First-principles data

## interstitial O in amorphous InGaZnO4 (cooled at 270 K/ps), at a site where it rests at charge 0 as a peroxide ion, with O bonded to Zn at 1.94 Å, Zn at 1.98 Å, and O bonded to Zn at 1.93 Å, In at 2.15 Å
HSE06 (relaxed in HSE06) results
remark: a learned potential made the glass; not checked against measurements, and a related check on crystals missed; one site in one model
(0/−) acceptor level below the conduction band: 0.69 eV
(−/2−) double acceptor level below the conduction band: 0.77 eV
(0/2−) transition level above the valence band: 1.70 eV
acceptor ionization energy (0/−): 1.74 eV
(−/2−) double acceptor level above the valence band: 1.66 eV